Simulation summary

compound	space group	case	method	remark	result
bare GaN(10-10)	-	band of the antisymmetric C-H stretch of CH3 bonded to N (the 2nd highest in wavenumber of 3 such; 12 modes per cell) at the reacting site after the step Hf(NMe2)4 → Hf(NMe2)3* + NMe2*, 1.0 nm² cell	rev-vdW-DF2	the product may have lower forms	mean bond length ⟨r⟩ of the stretching bonds 1.106 angstrom
amorphous indium gallium oxide with an atomic In:Ga ratio of 1:5	-	O atom (bonded to 1 In and 2 Ga; to 3 Ga without the defect; 3.99 Å from the defect) at interstitial H (charge -1; as a hydroxyl; nearest metals Ga at 2.6 Å, Ga at 2.6 Å, Ga at 2.7 Å, Ga at 2.8 Å and Ga at 3.0 Å)	r2SCAN	such values missed their lab check; a learned potential made the glass; metals trap two of the electrons, and in HSE06 such forms are almost never as stable as charge +1; includes a lasting rearrangement of the glass	C_Q(¹⁷O) 2.45 MHz; quadrupolar asymmetry parameter η_Q 0.50
Si(110), with one H on each top Si atom, then modified (added HF: 0.8 per nm²)	-	recoil ejection of H from the surface, kick along the outward normal to the H atom, which has 1 H-Si bond to the surface and lies 1.14 Å below the highest atom, 1.25 nm² cell at 0 K, one trajectory after a recoil of 4.007 eV	r2SCAN molecular dynamics	-	peak restoring force on H 2.89 eV/Å; outward normal displacement of H at peak force 1.15 angstrom; θ_exit (from the surface normal, as the H comes clear) 21 degrees; lateral KE of the ejected H as it comes clear 0.01 eV; substrate kinetic energy as the hydrogen atom escapes from the surface 0.11 eV; largest slab-atom displacement at the moment the ejected H comes clear 0.28 angstrom
oxygen vacancy near the Si4O5N2/Si(001) interface	-	4.7 Å into the amorphous Si4O5N2 from interface 1, total charge 0, reaction: among the atoms of Si-Si + HF, a step that breaks F-H and forms Si-H and Si-F	RPBE	one path at one site in one model; a more direct path may be much lower; may include a change elsewhere in the stack; the products have a lower arrangement; no saddle lies above both ends; not checked against measurements	activation energy of the reverse reaction 3.53 eV
antipolar o-Hf0.5Zr0.5O2 (Pbca) with 6.25% Tb cation substitution compensated by 1.56% vacancies on the O sublattice	-	zero pressure, one Hf15Zr15Tb2O63 SQS	HSE06 on r2SCAN+rVV10 geometries	not checked against measurements	relative energy with respect to the ferroelectric Pca2_1 phase -6.2 meV per formula unit
TaN	P-62m, hexagonal	silicon hopping between interstitial positions	optB86b-vdW on r2SCAN geometries	not checked against measurements; may not be converged with the cell's size; a lower path may be missing	highest saddle-point energy along the Si diffusion path relative to bulk Si 9.56 eV
stibnite Sb2S3	-	In_Sb center, Wyckoff position 4c, coordinated by 5 S at an average distance of 2.70 Å	r2SCAN+rVV10 with HSE06 band edges	-	(0/2−) level relative to the valence band maximum 1.46 eV; (0/2−) level's depth below the conduction band minimum 0.37 eV
α-cristobalite SiO2(101) with 4.9 single silanols per nm²	-	reaction O-Fe(iPr-amd)* + H2 → O-FeH* + HiPr-amd (co-reactant's ligand exchange; following O-H* + Fe(iPr-amd)2 → O-Fe(iPr-amd)* + HiPr-amd; the grafted Fe is bonded to one O and one OH of the surface; iPr-amd = N,N'-diisopropylacetamidinato), 1.63 nm² cell	transition-state theory on rev-vdW-DF2//r2SCAN+rVV10	r2SCAN+rVV10 missed its lab check on barriers; a lower path may exist; the products lie above the transition state	log₁₀ of the rate of crossing the barrier from the gas, per free site, in s⁻¹, at p = 1 Torr and T = 100 °C -4.5; log₁₀ of the rate of crossing the barrier from the gas, per free site, in s⁻¹, at p = 1 Torr and T = 200 °C -2.7; log₁₀ of the rate of crossing the barrier from the gas, per free site, in s⁻¹, at p = 1 Torr and T = 300 °C -1.6; log₁₀ of the rate of crossing the barrier from the gas, per free site, in s⁻¹, at p = 1 Torr and T = 400 °C -0.8